When a Cl atom (in Cl3Zr; bonded to Zr, and to Ge of the surface) of the adsorbed product of the step ZrCl4 → ZrCl3* + Cl* on unpassivated germanium (100) in the p(2×2) tilted-dimer structure (areal coverage of 0.78 per square nanometer) is calculated with r2SCAN+rVV10 (remark: the product may have lower forms), the Cl–Zr bond length is 2.72 angstrom, the interatomic distance of the Cl-Ge bond (adsorbate to substrate) is 2.38 angstrom and the height above the topmost non-hydrogen atom of the adsorbate-free surface is 1.6 angstrom.